Calculated properties

## tetragonal C5H12Te4 in I-4, tetragonal
SCAN results
remark: doubtful
hole mass (harmonic mean over directions): 1.882 m_e